Simulation summary

| Compound | Symmetry | Case | Functional | Remark | Result | experiment |
|---|---|---|---|---|---|---|
| AlGeSe3 | R-3 | - | rev-vdW-DF2 | - | volume 23 Å³ per atom | - |
| V3GaC2 | P63/mmc | - | r2SCAN | - | bulk modulus 216 GPa | - |
| calcium nickel boride (Ca3Ni7B2) | P63/mmc | - | r2SCAN | - | shear modulus 59 GPa; Young's modulus 150 GPa | - |
| pyroxmangite (MnSiO3) | P-1 | - | a test of r2SCAN+U's magnetic order (no splitting calculated) | not an altermagnet | mean altermagnetic splitting in HSE06 0.000 eV | - |
| barium iron niobium oxide (Ba4FeNbO8) | P21/c | - | HSE06 | the magnetic order is undecided | net magnetic moment 0.0 μB per atom | - |
| lithium chromium hydride (Li6CrH8) | Fm-3m | - | r2SCAN | - | formation energy -0.4 eV per atom | - |
| lutetium rhodium boride (LuRh3B2) | P6/mmm | - | r2SCAN | - | formation energy -0.8 eV per atom | - |
| Er6MnTe2 | P-62m | - | r2SCAN+DMFT at 600 K with a fixed double counting, paramagnetic | 4f levels left out; 4f moments left out | paramagnet's gap by DMFT 0.0 eV; mass enhancement by DMFT 1.30; electronic heat capacity coefficient γ by DMFT, per formula unit 24.8 mJ/(mol K²); largest instantaneous local moment along one axis by DMFT 2.37 μB; paramagnet's largest lasting local moment along one axis by DMFT 1.10 μB | - |
| Ca2TiSiO6 | Fm-3m | - | r2SCAN | - | formation energy -3.3 eV per atom | - |
| Ca3BiP | Pm-3m | - | r2SCAN+rVV10 | - | shear modulus 31 GPa; Young's modulus 74 GPa | - |
| V3Zn2N | P4132 | (211) surface | r2SCAN | - | surface energy 2.6 J/m² | - |
| vanadium boride (V3B2) | P4/mbm | (201) face | r2SCAN | - | surface energy 3.5 J/m² | - |
| BaCaBiF7 | P21/c | - | r2SCAN+rVV10 | - | shear modulus 21 GPa; Young's modulus 56 GPa | - |
| yttrium iridium germanide (Y3IrGe3) | C2/m | - | r2SCAN | the crystal is unstable | energy to give off solid Y 1.50 eV per Y atom | - |
| intermetallic La12Co6Cu | Im-3 | - | r2SCAN | - | density 6.70 g/cm³; energy above competing phases 92 meV/atom; cohesive energy 4.16 eV/atom; states at Fermi level 0.90 per eV per atom | - |
| intermetallic Mn2ZnGa | I4/mmm | - | r2SCAN | - | density 7.24 g/cm³; energy above competing phases 27 meV/atom; states at Fermi level 0.46 per eV per atom | - |
| ZrGeO4 | I41/a | - | r2SCAN, Reuss's bound at 300 K | - | Reuss bulk modulus at 300 K by r2SCAN 217.0 GPa | bulk modulus = 238 GPa |
| intermetallic HfTa3Ga2 | Fmm2 | - | r2SCAN | - | bulk modulus 183 GPa | - |
| Al8SiO14 | Pmc21 | - | r2SCAN | - | calculated band gap 4.0 eV | - |
| delafossite AgFeO2 | R-3m | - | r2SCAN+U | - | gain of a non-collinear order over the lowest collinear one 0.0 meV per magnetic atom; gain of a non-collinear order with the crystal held 0.0 meV per magnetic atom; gain of a non-coplanar order over the lowest flat or collinear one 0.0 meV per magnetic atom; gain of the lowest order found, collinear or not, over the try's own 0.0 meV per magnetic atom; net moment per magnetic atom with spins free to turn 0.00 μB; magnetisation with spins free to turn 0.00 T | - |
| intermetallic Ti4Sn | P21/m | temperature: 300 | Boltzmann equation in PET-OMat, on a structure that the potential relaxed and DFT didn't | without scattering by electrons or spins; metallic, and in good metals electrons carry most of the heat; the lattice part leaves out scattering by electrons, so may be too high | mean lattice thermal conductivity at 300 K by the Boltzmann equation in a learned potential 4.18 W/(m K); lattice thermal conductivity in its best direction at 300 K by the Boltzmann equation in a learned potential 4.73 W/(m K); lattice thermal conductivity in its worst direction at 300 K by the Boltzmann equation in a learned potential 3.71 W/(m K); ratio of the best direction's lattice thermal conductivity to the worst's at 300 K by the Boltzmann equation in a learned potential 1.28; mean lattice thermal conductivity with one isotope of each element at 300 K by the Boltzmann equation in a learned potential 4.25 W/(m K); lattice thermal conductivity along a at 300 K by the Boltzmann equation in a learned potential 3.72 W/(m K) | - |
| LaRhHg | Cmcm | - | r2SCAN | - | volume 24 Å³ per atom | - |
| Zn4Si2O7(OH)2 | Cm | - | the RPA on the volume (on r2SCAN's orbitals) | - | volume by the RPA 13.42 Å³ per atom | - |
| Mn2Ge | P63/mmc | - | r2SCAN | - | largest atomic moment 3.84 μB; magnetisation 0.00 T; size of the spin polarisation at Fermi level 0.00 %; lead of parallel spins over the best other order -43 meV per magnetic atom | - |